hydroxylated α-cristobalite SiO<sub>2</sub>(101) (single silanols, 4.9 OH/nm²), C atom (in a molecule with no bond to the surface; bonded to H, 2 C and Ru; C-C 1.41 to 1.42 Å, C-Ru 2.22 Å; one of 6 alike) of intact adsorbed (benzene)(1,3-cyclohexadiene)ruthenium, at a coverage of 0.61/nm² by r2SCAN ΔSCF on r2SCAN+rVV10 geometries (remark: not checked against measurements) → core-level C 1s binding-energy shift (relative to C bonded to H, 2 C and Ru in gaseous Ru(C6H6)(chd), 1.41, 1.42 and 2.24 Å from its heavy neighbours) 0.10 eV, initial-state part of the C 1s shift (relative to C bonded to H, 2 C and Ru in gaseous Ru(C6H6)(chd), 1.41, 1.42 and 2.24 Å from its heavy neighbours) 0.60 eV, final-state (screening) part of the C 1s shift (relative to C bonded to H, 2 C and Ru in gaseous Ru(C6H6)(chd), 1.41, 1.42 and 2.24 Å from its heavy neighbours) -0.50 eV